{"formula": "Rb₃Ce₂US₆", "sg": "C2/m, monoclinic", "xc": "r2SCAN+rVV10", "magnitude of the Ce spin magnetic moment with spin-orbit coupling [μB]": 1.01, "magnitude of the U spin magnetic moment with spin-orbit coupling [μB]": 2.41}
{"formula": "AmIrH₆", "sg": "R3̄m, rhombohedral", "xc": "DFT-r2SCAN", "magnitude of the Am spin magnetic moment with spin-orbit coupling [μB]": 5.52, "spin contribution to the total magnetic moment with SOC [μB per formula unit]": 5.87}
{"formula": "Ca₃Ce₂UAs₆", "sg": "C2/m, monoclinic", "xc": "r2SCAN+rVV10", "magnitude of the Ce spin magnetic moment with spin-orbit coupling [μB]": 0.61, "magnitude of the U spin magnetic moment with spin-orbit coupling [μB]": 1.44}
{"formula": "TlBiNiCl₆", "sg": "P312, trigonal", "xc": "r2SCAN+U+rVV10", "magnitude of the Ni spin magnetic moment with spin-orbit coupling [μB]": 1.69}
{"formula": "K3Pt2O6", "sg": "R-3", "xc": "DFT-r2SCAN", "magnitude of the Pt spin magnetic moment with spin-orbit coupling [μB]": 0.00, "spin contribution to the total magnetic moment with SOC [μB per formula unit]": 0.00}
{"formula": "LiSrPuBr6", "sg": "P-31c", "xc": "r2SCAN+U", "magnitude of the Pu spin magnetic moment with spin-orbit coupling [μB]": 4.65, "spin contribution to the total magnetic moment with SOC [μB per formula unit]": 4.86}
{"formula": "HgPu₂O₂", "sg": "I4/mmm, tetragonal", "xc": "DFT-r2SCAN", "magnitude of the Pu spin magnetic moment with spin-orbit coupling [μB]": 4.14}
{"formula": "LaPu₂H₈", "sg": "Immm, orthorhombic", "xc": "DFT-r2SCAN", "magnitude of the Pu spin magnetic moment with spin-orbit coupling [μB]": 4.28}
{"formula": "Ni₂I₃Br", "sg": "C2/m, monoclinic", "xc": "r2SCAN+U+rVV10", "magnitude of the Ni spin magnetic moment with spin-orbit coupling [μB]": 1.54, "magnitude of the I spin magnetic moment with spin-orbit coupling [μB]": 0.15}
{"formula": "TaMoMn₄", "sg": "F4̄3m, cubic", "xc": "DFT-r2SCAN", "magnitude of the Mn spin magnetic moment with spin-orbit coupling [μB]": 2.90}
{"formula": "Na₄PaU₃S₈", "sg": "R3̄m, rhombohedral", "xc": "DFT-r2SCAN", "magnitude of the Pa spin magnetic moment with spin-orbit coupling [μB]": 1.06, "magnitude of the U spin magnetic moment with spin-orbit coupling [μB]": 2.37}
{"formula": "YbBi₂O₄Cl", "sg": "P4/mmm, tetragonal", "xc": "DFT-r2SCAN", "magnitude of the Yb spin magnetic moment with spin-orbit coupling [μB]": 0.84}
{"formula": "CsHgZnF₆", "sg": "Imma, orthorhombic", "xc": "DFT-r2SCAN", "magnitude of the Hg spin magnetic moment with spin-orbit coupling [μB]": 0.22, "spin contribution to the total magnetic moment with SOC [μB per formula unit]": 0.89}
{"formula": "V₂MnCoIr₂Ga₂", "sg": "P4̄m2, tetragonal", "xc": "DFT-r2SCAN", "magnitude of the V spin magnetic moment with spin-orbit coupling [μB]": 0.88, "magnitude of the Mn spin magnetic moment with spin-orbit coupling [μB]": 3.21, "magnitude of the Co spin magnetic moment with spin-orbit coupling [μB]": 1.63}
{"formula": "TlMn(CO₃)₂", "sg": "P1̄, triclinic", "xc": "r2SCAN+U", "magnitude of the Mn spin magnetic moment with spin-orbit coupling [μB]": 3.42}
{"formula": "LaBiPuO₂", "sg": "I4mm, tetragonal", "xc": "DFT-r2SCAN", "magnitude of the Pu spin magnetic moment with spin-orbit coupling [μB]": 4.09}